Task: estimate the HSE06 result for ordered In0.4Al0.6N in R3m (at 20 GPa).
Answer: calculated band gap 2.3 eV

Task: estimate the r²SCAN result for Ba2AgSb in Fm-3m (on the lattice of Ca2AgSb) (remark: doubtful).
Answer: calculated band gap 0.2 eV

Task: estimate the r2SCAN-L result for Ba2LuPO6 in Fm-3m.
Answer: calculated band gap 4.6 eV

Q: What does HSE06 give for Pd4CuIn3 in P4/mmm?
A: The calculated band gap is 0.0 eV.

Q: What does B1WC give for AlSe in C2/m?
A: The calculated band gap is 2.0 eV.

Q: What does HISS give for Co2HfSi2 in I4/mmm (-1% biaxial strain in the (110) plane)?
A: The calculated band gap is 0.0 eV.

Task: estimate the GGA-PBEsol result for Ag3AuTeSe in R3.
Answer: calculated band gap 0.2 eV

Task: estimate the r²SCAN result for WPdPt in Cmcm (+3.6% biaxial strain in the (100) plane, other dimensions held).
Answer: calculated band gap 0.0 eV

Task: estimate the r2SCAN+D3(BJ) result for PSF3 in Pmn21.
Answer: calculated band gap 5.2 eV

Q: What does HSE12s give for MnZnGe in I4/mmm?
A: The calculated band gap is 0.0 eV.

Task: estimate the WC result for YAlO3 in Pnma (+2.4% uniaxial strain along [100]).
Answer: calculated band gap 5.5 eV

Q: What does GGA-PBEsol give for MgCdAl4O8 in F-43m?
A: The calculated band gap is 3.6 eV.